Computed values

clean (110) facet of W, reaction Hf(NMe2)4 → C8H23HfN4* + H* (by C-H scission; Hf(NMe2)4 = tetrakis(dimethylamido)hafnium) at a full inhibitor layer of hexamethyldisilazane (bound by SiMe3(NHSiMe3) → Si2C6H18N* + ½ H2; 2.0 per nm²), less one molecule per cell,, 1.48 nm² periodic slab model; r2SCAN+rVV10 (remark: other bonds change too); Bader charge on the reacting W atom in the transition state 0.16 e; Bader charge on the reacting C atom in the transition state 0.12 e; Bader charge on the reacting H atom in the transition state -0.18 e